Calculated properties

At the r²SCAN+rVV10 level, cubic SrTl(110)/trigonal CaZn$_{2}$P$_{2}$(10$\bar{1}$1) shows a closest atomic contact across the interface of 2.70 Å and an interface dipole Δ of -0.122 eV.
According to r²SCAN+rVV10 with HSE06 band edges, the WTeS/SnSe$_{2}$ vdW heterojunction (remark: this method failed a lab check: barrier for holes) has a valence band offset (SnSe$_{2}$ relative to WTeS) of -0.443 eV.
According to r²SCAN+rVV10 with HSE06 band edges, tetragonal InGaAs$_{2}$(100) [zincblende (110)] covered by tetragonal W$_{5}$Si$_{3}$(110) (remark: this method failed a lab check: a barrier's change between two metals on one substrate) has a Schottky barrier to the conduction band of -0.219 eV and a Schottky barrier to the valence band of 0.778 eV.
At the r²SCAN+rVV10 with HSE06 band edges level, an orthorhombic PtGeSe(010)/cubic BaSnO$_{3}$(100) stack shows a valence band offset (PtGeSe relative to BaSnO$_{3}$) of 0.284 eV and a conduction band offset (PtGeSe relative to BaSnO$_{3}$) of -1.40 eV.
According to r²SCAN+rVV10 with HSE06 band edges, Fm-3m Ag(110) on R3m KNO3(11-20), fit 2 (remark: this method failed a lab check: a barrier's change between two metals on one substrate) has a Schottky barrier to the conduction band of 0.871 eV and a Schottky barrier to the valence band of 4.18 eV.
At the r²SCAN+rVV10 with HSE06 band edges level, the ZrSe$_{3}$/HfNBr vdW heterojunction shows a conduction band offset (ZrSe$_{3}$ relative to HfNBr) of -0.543 eV.
According to r²SCAN+rVV10, α-Al(100)/hexagonal HfB$_{2}$(10$\bar{1}$1), coincidence cell 3 has a work of separation of 2.66 J/m^2, a closest atomic contact across the interface of 2.13 Å and a work function of Al minus that of HfB$_{2}$ of -0.0292 eV.
According to r²SCAN+rVV10, hexagonal Mg(10$\bar{1}$1)/cubic SrMg(110) has a work of separation of 1.23 J/m^2, a closest atomic contact across the interface of 2.94 Å and a work function of Mg minus that of SrMg of 0.915 eV.
According to r²SCAN+rVV10, kagome CoSn(10$\bar{1}$0)/hexagonal LiPd(10$\bar{1}$0) has a closest atomic contact across the interface of 2.36 Å and a work function of CoSn minus that of LiPd of -0.178 eV.
According to r²SCAN+rVV10, tetragonal RuIn$_{3}$(001)/tetragonal HfO$_{2}$(001) has a work of separation of 0.536 J/m^2, a closest atomic contact across the interface of 2.32 Å and an interface dipole Δ of -0.0280 eV.
At the r²SCAN+rVV10 level, monoclinic Pd$_{7}$Se$_{2}$(100)/trigonal La$_{2}$O$_{2}$S(0001) (remark: this method failed a lab check: work of separation) shows a work of separation of 1.27 J/m^2.
At the r²SCAN+rVV10 level, hexagonal Hf$_{3}$Al$_{3}$C$_{5}$(0001)/cubic CdS(110) (remark: this method failed a lab check: work of separation) shows a work of separation of 1.71 J/m^2.